Calculated properties

Q: What does r2SCAN ΔSCF give for an O atom (of a hydroxyl; neighbours Ga at 1.89 Å (which has 4 O), Zn at 2.01 Å (5 O); H at 0.971 Å; 0.97 Å from the defect) at interstitial H (charge +1; as a hydroxyl; nearest metals Zn at 2.2 Å, Ga at 2.4 Å, In at 2.7 Å, Ga at 2.8 Å and In at 2.9 Å) in amorphous form of InGaZnO4 (remark: a learned potential made the glass; without the cell's charged background, about 0.2 eV higher per unit of positive charge)?
A: The core-level O 1s binding-energy shift (relative to its element's mean in the defect-free film) is 1.49 eV.